Simulation summary

compound  space group  system  theory  remark  result
SiHN(CH3)2* dissociation to SiN(CH3)2* + H* on the CoSi2(110) surface exposing both Co and Si  -  -  RPBE//rev-vdW-DF2  -  forward activation barrier from the adsorbed reactant 0.08 eV
a-InZnO (In:Zn = 2:1)  -  O atom (bonded to 3 In and 1 Zn; 3.92 Å from the defect) at interstitial H (charge +1; as a hydroxyl; nearest metals Zn at 2.4 Å, In at 2.6 Å, In at 2.7 Å, In at 2.7 Å and Zn at 3.0 Å)  LAK on r²SCAN geometries  such values missed their lab check; a learned potential made the glass; includes a lasting rearrangement of the glass  ¹⁷O C_Q 2.14 MHz
wurtzite AlN  -  complex formed by Ti incorporated on the Al sublattice and Zr incorporated on the Al sublattice (Ti_{Al}–Zr_{Al}), charge -1, spin 1/2, about Cs symmetry, nucleus: Al with 4 N at 1.85 to 1.91 Å, 4.08 Å from the atom with the most spin, mean of 2 alike  HSE06  the ground state is unsure; the isotropic part lacks core polarization  ²⁷Al isotropic hyperfine coupling constant -9.88 MHz; ²⁷Al anisotropic hyperfine constant b (A∥ = a + 2b) 1.45 MHz
P on Ru's site in amorphous Ru72B28  -  mean over sites  RPBE on r²SCAN geometries  not checked against measurements; a learned potential made the glass; some hops end in hardly any well; only 2 sites gave a value; sites were chosen for an easy hop of the host's atom  vacancy-mediated migration barrier into an adjacent Ru vacancy 0.88 eV
monoclinic HfO2  P2_1/c  complex formed by In incorporated on the Hf sublattice and Nb incorporated on the Hf sublattice (In_{Hf}–Nb_{Hf}), total magnetization (μB): 0 for q = 0, 1 for q = -1  HSE06  -  configuration-coordinate difference ΔQ between the q = 0 and q = -1 equilibrium geometries 1.33 amu^½ Å; max. atomic displacement, 0/-1 0.10 Å
a-InGaO (In:Ga = 1:2)  -  In atom (bonded to 6 O; 3.27 Å from the defect) at interstitial H (charge +1; as a hydroxyl; nearest metals Ga at 2.4 Å, Ga at 2.5 Å, In at 2.6 Å, Ga at 2.9 Å and In at 3.3 Å)  LAK on r²SCAN geometries  such values missed their lab check, which had only other elements; a learned potential made the glass; includes a lasting rearrangement of the glass  C_Q(¹¹⁵In) 192 MHz
Al diffusion along the Σ5(310)[001] symmetric tilt GB in bcc Mo  -  -  PBEsol  the same calculation in r2SCAN missed its lab check  activation energy for diffusion along [001] (including any defect formation energy) 2.64 eV; activation energy for diffusion along [1-30] (including any defect formation energy) 2.64 eV; activation energy in the easiest direction minus the bulk value -1.63 eV; activation energy in the easiest direction minus the bulk value, plus the segregation energy -1.73 eV
clean (0001) surface of Ti  -  reaction WF6 → WF5* + F* (dissociative adsorption), in-plane supercell area 1.19 nm²  r²SCAN+rVV10  may bind too weakly, as it quenches the slab's magnetism in r2SCAN+rVV10; r2SCAN+rVV10's magnetism here may be an artefact  ΔE_ZPE of adsorption, prior to reaction -0.04 eV
(0001)-oriented SiC (4H polytype) with one OH bonded to each uppermost silicon atom  -  band of the Si-C stretch of CH3 bonded to Si (mixed with the rock of CH3 bonded to Si; 2 modes per cell) at the reacting site after the step O-H* + SiMe3(NMe2) → O-SiMe3* + HNMe2, 1.0 nm² per periodic cell  r²SCAN+rVV10  not checked against measurements; an idealized termination; the product may have lower forms  per-cell infrared absorption intensity for light polarized normal to the surface 0.1 km/mol
isolated Sb adatom on single-layer MoSe2  -  -  transition-state theory on rev-vdW-DF2 with r²SCAN+rVV10's prefactor  the same calculation in r2SCAN+rVV10 missed its lab check on barriers; a closer site of lower spin may have been missed; only a scale, as the barrier is under 3 kT  hopping rate per path in the easiest direction at 25 °C 1.5e+11 s⁻¹; hopping rate per path in the easiest direction at 100 °C 1.9e+11 s⁻¹; hopping rate per path in the easiest direction at 250 °C 2.6e+11 s⁻¹; hopping rate per path in the easiest direction at 400 °C 3.1e+11 s⁻¹
hydroxylated hexagonal La2O3(0001), with 10.0 OH per nm²  -  Cl atom (in Cl3Si; bonded to Si; one of 3 alike) of reacted SiCl4 (split into Cl3Si (on O) and Cl (on La)), coverage 0.83 per nm²  HSE06 ΔSCF on r²SCAN+rVV10 geometries  not checked against measurements; one of several forms of this termination; the surface is metastable, as it has a lower form; other products may be lower; a little less sure, as it converged slowly  Cl 2p3/2 binding energy minus that of Cl bonded to Si in gaseous SiCl4 -2.93 eV
vapor-phase HBr addition to RuOF4 producing Ru(OH)BrF4  -  -  ωB97M-V//ωB97X-D3(BJ)  spin-contaminated  Eckart tunneling correction factor at 100 °C for the highest transition state on the triplet path 2; Eckart tunneling correction factor at 200 °C for the highest transition state on the triplet path 1.5; Eckart tunneling correction factor at 300 °C for the highest transition state on the triplet path 1.3; Eckart tunneling correction factor at 400 °C for the highest transition state on the triplet path 1.2
Pt(111) with a quarter monolayer of O adsorbed at fcc hollows in a (2×2) pattern  -  surface Pt atom (bonded to 9 Pt, and to O of the adsorbate; 1.1 Å below the adsorbate-free surface's top heavy atom) beside reacted acetic acid (split into C2H3O (on O and Pt) and OH (on Pt)), adsorbed at an areal density of 0.94/nm²  r²SCAN+rVV10  other products may be lower  shortest Pt-Pt bond distance 2.71 Å; longest Pt-Pt bond distance 2.88 Å; d(Pt–O_ads) 1.98 Å
α-cristobalite SiO2(101) with 4.9 single silanols per nm²  -  reaction O-SiHCl2* + H2O2 → O-SiHCl(OOH)* + HCl (co-reactant's ligand exchange; following O-H* + SiHCl3 → O-SiHCl2* + HCl; the grafted Si is bonded to one O of the surface), 1.63 nm² cell  transition-state theory on RPBE//r²SCAN+rVV10  r2SCAN+rVV10 missed its lab check on barriers; a higher saddle may lie on the way  log10 of the reaction rate per free site (s⁻¹) from the gas phase at 1 Torr and 100 °C -10.9; log10 of the reaction rate per free site (s⁻¹) from the gas phase at 1 Torr and 200 °C -8.7; log10 of the reaction rate per free site (s⁻¹) from the gas phase at 1 Torr and 300 °C -7.3; log10 of the reaction rate per free site (s⁻¹) from the gas phase at 1 Torr and 400 °C -6.3
zinc-blende GaP  F-43m  Si on Ga's site next to Te on P's site, charge 0, C3v symmetry, local vibrational mode: the 3rd highest of 3, mostly of atoms other than the defect's Si, in a phonon gap  PBEsol at r²SCAN's lattice  its lab check passed, but had no case like this  ω_harm (64-site cell, 1 k-point) 290 1/cm
gaseous Zr(OMe)4(PH3)⁻  -  doublet, anion of: tetramethoxo(phosphine)zirconium  ωB97X-D3(BJ)  the ion is at best metastable  max. Hirshfeld spin population of one OCH3 group 0.04; net spin on coordinated PH₃ by Hirshfeld partitioning 0.48
2×1-reconstructed (100) face of silicon with one hydrogen atom chemisorbed on every dimer atom  -  band of the C-H stretch of CH bonded to two C (5 modes per cell) at the reacting site after the step Si-H* + SiPh(OMe)3 → Si-SiPh(OMe)2* + MeOH, 1.2 nm² per periodic cell  rev-vdW-DF2  the product may have lower forms  intensity-weighted mean harmonic frequency 3084 1/cm
monoclinic HfO2, space group P21/c, with Al on 9.38% and V on 9.38% of cation sites  -  unstressed, disorder represented by a single Hf26Al3V3O64 quasirandom cell  r²SCAN+rVV10  -  monoclinic cell angle 98.1 deg; cell volume normalised by the number of cation sites 33.58 Å3
aqueous-phase hydrolysis of the Ge-Si linkage by H3O⁺ in the Ge(OH)3-SiH3 cluster representing SiGe  -  3 more waters included explicitly, 1 mol dm⁻³ etchant, proceeds dissociatively  ωB97M-V/C-PCM//B3LYP-D4  this method missed its lab check; probably too high, as the hydronium must stay beside the bond  Gibbs free energy of association of the separated reactants into the reactant complex at 25 °C 11.8 kJ mol⁻¹; ΔG_rel of the first saddle point vs. separated reactants, Ge-Si breaking with H transfer, 25 °C 229.7 kJ mol⁻¹; G_rel of the intermediate (bond cleaved without replacement, T = 25 °C, isolated reactants as zero) 168.2 kJ mol⁻¹; Gibbs energy ΔG of the post-reactive complex relative to the reactants at infinite separation (25 °C) 32.7 kJ mol⁻¹
reaction Co(CH3CH(CH2)NC(CH3)NCH(CH3)CH3)* → Co* + CH3CH(CH2)NC(CH3)NCH(CH3)CH3* on Co/Si-terminated CoSi(100) precovered with 15.4 Si per nm²  -  slab cell with a surface area of 1.56 nm²  harmonic transition-state theory on RPBE//rev-vdW-DF2  the surface itself rearranges; the layer rearranges into a lower form than its reference; an adsorbed state may be short-lived; the layer is metastable  300 °C reverse rate constant per site at unit coverages, log10(k/s⁻¹) -2.8
one Ni atom inserted into a silicon-rich a-SiN:H network containing 13% hydrogen  -  lowest-energy site per supercell, averaged over supercells  PBEsol on r²SCAN geometries  not checked against measurements; the glass is a bond-switching model  donor level (1+/0) above E_v 0.24 eV
gas-phase dissociative electron attachment e⁻ + Nb(SiMe3)F4 → Nb(SiMe3)F3⁻ + F  -  -  B2GP-PLYP-D3(BJ)//ωB97X-D3(BJ)  not checked against measurements  thermochemical onset at 0 K 4.01 eV
bare Co(0001)  -  C atom (bonded to H and 2 C; one of 2 alike) of intact adsorbed CoCp2, coverage 1.19 per nm²  r²SCAN+rVV10  partly dissociated, with a bond stretched by over 18%; at best metastable, as a reacted form is lower  C–H bond length 1.08 Å; shortest C-C bond distance 1.40 Å; longest C-C bond distance 1.42 Å; height above the topmost non-hydrogen atom of the adsorbate-free surface 3.3 Å
intermediate species in the vapor-phase ligand exchange of Hf(CH3)Cl3 with Al(CH3)3 producing Hf(CH3)2Cl2 and Al(CH3)2Cl  -  spin multiplicity 1, containing both the breaking and the forming bonds  ωB97M-V//ωB97X-D3(BJ)  not checked against measurements  relative enthalpy at 298 K (vs. separated reactants) -61.9 kJ mol⁻¹